Calculated properties

At the HSE06 on r²SCAN geometries level, an O atom (bonded to 2 Ga and 2 Zn at 1.86 to 2.48 Å) in amorphous Ga-Zn oxide (Ga:Zn = 1:1) (defect-free, quenched sample 5) (remark: such values missed their lab check; a learned potential made the glass; the sign means little, as η is near 1) shows a quadrupole coupling C_Q of ¹⁷O of 3.67 MHz.

At the PBE0-D3(BJ)//ωB97X-D3(BJ) level, the prereaction complex for the ligand exchange WH₂Cl₄(g) + BH₃(g) → WH₃Cl₃(g) + BH₂Cl(g) (spin-zero state) (remark: not checked against measurements) shows an enthalpy at 298 K relative to the separated reactants of -100.3 kJ/mol.

At the HSE06 level, substitutional silver on the zirconium site in monoclinic ZrO₂ (net magnetization 1 μB (q = 0), 0 μB (q = -1)) (remark: one charge is never the lowest (negative U); the same atoms are lower as another defect; from an extrapolated curve; such barriers missed their lab check, and real ones can be far lower) shows a classical capture barrier from the configuration-coordinate curves (electron capture at charge 0) of 1.56 eV and a Marcus capture barrier (electron capture at charge 0) of 1.47 eV.

According to CCSD(T)//ωB97X-D3(BJ), the gas-phase dissociative electron attachment e⁻ + Mg(NH2)(NEt2) → Mg(NH2)⁻ + NEt2 (remark: not checked against measurements) has a thermochemical threshold energy at 0 K of 2.05 eV.

According to r2SCAN, In migration by the vacancy mechanism in Nb2N (P-31m) (on Nb's site, paired with a vacancy of Nb) has a Bader charge of In (in the lowest state) of 0.28 e, a magnetic moment of In (in the lowest state) of 0 μB, a relaxation volume (in the lowest state) of -0.3 Å³, a shortest In-N distance (in the lowest state) of 2.33 Å and a shortest In-Nb distance (in the lowest state) of 2.93 Å.

According to DD-PBE0 on HSE06 geometries, substitutional phosphorus on the carbon site adjacent to substitutional magnesium on the silicon site in 4H-SiC (4H polytype, charge +1, spin 1, on the quasi-cubic site of C and the quasi-cubic site of Si, about Cs symmetry, nucleus: Mg with 4 C at 2.02 to 2.44 Å and 1 P at 2.36 Å, part of the defect, 2.11 Å from the atom with the most spin) has a quadrupole coupling eQVzz/h of ²⁵Mg of -12.9 MHz and a net spin on the atom (in its Voronoi cell) of 0.095 electrons.

At the DD-RSH-CAM level, substitutional erbium on the niobium site in ferroelectric LiNbO₃ (remark: 4f levels left out) shows a transition level above valence band (0/-2) of 2.39 eV and a transition level below conduction band (0/-2) of 3.80 eV.

According to PBEsol on r²SCAN geometries, Nb migration by the vacancy mechanism in TaSi2 (P6222) (on Ta's site, paired with a vacancy of Ta) (remark: not checked against measurements) has a solute-vacancy binding energy (positive if they attract) of 0.00 eV.

According to r²SCAN molecular dynamics, one impact of a neutral 25 eV Xe atom on clean (100) surface of TiN (normal incidence, aimed 0.1 Å from the highest Ti atom, along a line passing 0.10 Å from Ti 0.2 Å below the top and 0.10 Å from N 2.2 Å below the top, slab at 0 K, depths measured down from the host's highest atom, negative above it) (remark: one trajectory, not a mean) has a depth of the projectile (at 61.8 fs) of -1.24 Å, a depth of the projectile (at 102.6 fs) of -1.05 Å, a depth of the projectile (at 157.2 fs) of -2.30 Å, a depth of the projectile (at 177 fs) of -2.92 Å, a depth of the projectile (at 196.6 fs) of -3.56 Å and a depth of the projectile (at 234.9 fs) of -4.81 Å.

At the optB86b-vdW on r²SCAN geometries level, a tin interstitial in cubic HfN (Fm3̄m) (remark: not checked against measurements; it pushes an atom of N off its site) shows a solution energy (against bulk Sn) of 12.97 eV.

According to LDA, Ba-alloyed SrTiO₃ perovskite with 4 Ba on the Sr sublattice per 8 formula units (one quasi-random cell, (110) film at 0% biaxial strain, space group Cc, pseudocubic axes a ≤ b, single domain at 0 K and fixed strain) (remark: the same calculation in r2SCAN+rVV10 missed its lab check; functionals disagree over twofold along one direction; for one orientation of the dopants; the cell is polar, so this may be a frozen ferroelectric's response; omits the quantum motion that keeps real SrTiO3 non-polar) has a lowest principal static permittivity of 132, a middle principal static permittivity of 274 and a highest principal static permittivity of 279.

At the harmonic transition-state theory on RPBE//rev-vdW-DF2 level, the reaction RhCp(CO)2* + O* → Rh(CO)2* + cyclo[CH(O)CHCHCHCH]* on Rh(211) (remark: a bond is so stretched that an adsorbate may be little more than its pieces; the barrier may be far too high, as the path may not begin at the reactant's lowest pose) shows a log10 of the forward rate constant in s⁻¹ (200 °C, per site at unit coverages) of -7.9, a log10 of the forward rate constant in s⁻¹ (300 °C, per site at unit coverages) of -4.2 and a log10 of the forward rate constant in s⁻¹ (400 °C, per site at unit coverages) of -1.6.

According to r²SCAN-D4/SMD//B3LYP-D4, the aqueous reaction of HF₂⁻ and NH₄⁺ with Si(NHSiH₃)F₂-NHSiH₃ (a model cluster for Si3N4) that breaks the Si–N bond (3 additional explicit water molecules, 1 M preassociated etchant, associative pathway) (remark: this method missed its lab check) has a Gibbs energy of the reactant complex relative to the separated reactants (25 °C) of 20.9 kJ/mol, a Gibbs energy of the first transition state relative to the separated reactants (Si-F forms, 25 °C) of 31.7 kJ/mol, a Gibbs energy of the first intermediate relative to the separated reactants (adduct, 25 °C) of -2.8 kJ/mol, a Gibbs energy of the second transition state relative to the separated reactants (2 H transfers, 25 °C) of 7.2 kJ/mol, a Gibbs energy of the second intermediate relative to the separated reactants (adduct, 25 °C) of -8.5 kJ/mol and a Gibbs energy of the third transition state relative to the separated reactants (Si-F forms, 25 °C) of 9.3 kJ/mol.

According to HSE06, substitutional niobium on the cadmium site in cubic CdTe (net magnetization 1 μB (q = +2), 2 μB (q = +1)) (remark: such barriers missed their lab check, and real ones can be far lower) has a classical capture barrier from the configuration-coordinate curves (electron capture at charge +2) of 1.15 eV, a Marcus capture barrier (electron capture at charge +2) of 1.21 eV, a classical capture barrier from the configuration-coordinate curves (hole capture at charge +1) of 0.02 eV and a Marcus capture barrier (hole capture at charge +1) of 0.02 eV.

At the transition-state theory on rev-vdW-DF2//r²SCAN+rVV10 level, the reaction PH3(g) → PH2* + H* (dissociative adsorption; PH2 goes to the In atom and H to the As atom) at a threefold atom at the trench's edge and the dimer atom that it bears (bare In and bare As) on clean InAs(001)-β2(2×4) (surface supercell of 2.96 nm²) (remark: r2SCAN+rVV10 missed its lab check on barriers) shows a log10 of the rate of crossing the barrier in s⁻¹ (from the gas at 1 Torr, per free site, 400 °C) of -2.2, a log10 of the rate of crossing the barrier in s⁻¹ (from the gas at 1 Torr, per free site, 550 °C) of -1.3, a log10 of the rate of crossing the barrier in s⁻¹ (from the gas at 1 Torr, per free site, 700 °C) of -0.6, a log10 of the rate constant of crossing the barrier in s⁻¹ (from the adsorbed state, 400 °C) of 4.0, a log10 of the rate constant of crossing the barrier in s⁻¹ (from the adsorbed state, 550 °C) of 5.4 and a log10 of the rate constant of crossing the barrier in s⁻¹ (from the adsorbed state, 700 °C) of 6.5.

At the harmonic transition-state theory on rev-vdW-DF2 level, the reaction SiH3Cl* → SiH3* + Cl* on Si-terminated tetragonal MoSi2(112) precovered with 3.6 (Cp) per nm² (A = 1.65 nm²) (remark: this method missed its lab check on clean surfaces' barriers; the layer rearranges into a higher form than its reference, and a lower one may exist; the barrier may be too high, as the path starts above the reactants' lowest state; the search may have missed a lower arrangement of the layer) shows a log10 of the backward rate constant in s⁻¹ (300 °C, per site at unit coverages) of -0.7.

At the DD-PBE0 on HSE06 geometries level, interstitial nitrogen adjacent to substitutional iron on the gallium site in hexagonal GaN (q = +1, S = 5/2, approximately C1 symmetry) (remark: a state with opposed spins is lower; not HSE06's ground state) shows a net spin on all the Fe atoms of 3.62 electrons, a net spin on all the Ga atoms of 0.14 electrons and a net spin on all the N atoms of 1.23 electrons.

According to RPBE on rescaled rev-vdW-DF2 geometries, nitrogen outdiffusion at the molybdenum (111) surface (least strongly bound atom of the N adlayer (5.8 nm⁻², 3 per cell), from its lowest-energy site within 2.15 Å below the surface to its lowest-energy adsorption site, other adatoms remaining on the surface) (remark: not checked against measurements) has an overall barrier (without zero-point energy) of 1.35 eV.

At the optB88-vdW//rev-vdW-DF2 level, the reaction H2* → 2 H* on Si-terminated C54-TiSi2(111) precovered with 17.6 H per nm² (A = 1.36 nm²) (remark: the same calculation in rev-vdW-DF2 missed its lab check on clean surfaces' barriers; the layer has a lower arrangement that the search missed; the barrier may be too high, as the path starts above the reactants' lowest state; the surface itself rearranges; the layer rearranges into a higher form than its reference, and a lower one may exist; the search may have missed a lower arrangement of the layer; may include a further rebuilding of the surface; DFT didn't follow the whole path) shows an energy of the transition state relative to the gas-phase reactant of 0.54 eV.

According to r2SCAN, vacancy-mediated bismuth diffusion in hexagonal TaB₂ (P6/mmm) (Ta-site substitutional–vacancy pair, vacancy also on the Ta site) (remark: not checked against measurements; the ideal crystal is unstable in this method) has a solute-vacancy binding energy (positive if they attract) of 0.41 eV.

According to r²SCAN on HSE06 geometries, vanadium (V, which isn't a vacancy) on C's site in C (Fd-3m) (charge -1, spin 1, about Td symmetry, nucleus: C with 4 C at 1.52 to 1.54 Å, 5.06 Å from the atom with the most spin, mean of 12 alike) (remark: in a test radical the isotropic part was over 25% off the all-electron value) has an isotropic ¹³C hyperfine coupling a of 1.00 MHz and an axial ¹³C hyperfine coupling b (A∥ = a + 2b) of 0.10 MHz.

At the optB88-vdW//rev-vdW-DF2 level, the reaction Ir(CH2CHCH2)3* → Ir(CH2CHCH2)2(CH2CCH2)* + H* on Ir(111) precovered with 5.0 CH3C per nm² (1.61 nm² cell) (remark: the same calculation in rev-vdW-DF2 missed its lab check on clean surfaces' barriers; the barrier may be too low, as DFT didn't follow the whole path) shows an activation barrier from the adsorbed reactant of 0.41 eV and a reverse activation barrier from the separately adsorbed products of 2.15 eV.

According to PBEsol ΔSCF on r²SCAN+rVV10 geometries, a C atom (in C2CoNO3; bonded to O and Co; one of 2 alike) of the adsorbed product of the step Co(CO)3(NO) → Co(CO)2(NO)* + CO on α-cristobalite SiO2(101) with 4.9 single silanols per nm² (coverage 0.61 per nm²) (remark: its lab check passed, but had no case like this; the product may have lower forms) has a core-level C 1s binding energy (from the vacuum level of the adsorbate-free surface, calibrated to one measured line) of 292.70 eV.

At the harmonic transition-state theory on optB88-vdW//rev-vdW-DF2 level, HfF* dissociation into Hf* and F* on the Si-terminated HfSi (210) slab, axes labelled so that b < c < a (remark: the same calculation in rev-vdW-DF2 missed its lab check on barriers) shows a log10 of the forward rate constant in s⁻¹ (200 °C) of -3.3, a log10 of the forward rate constant in s⁻¹ (300 °C) of -0.6, a log10 of the forward rate constant in s⁻¹ (400 °C) of 1.3 and a log10 of the backward rate constant in s⁻¹ (300 °C, per site at unit coverages) of 7.9.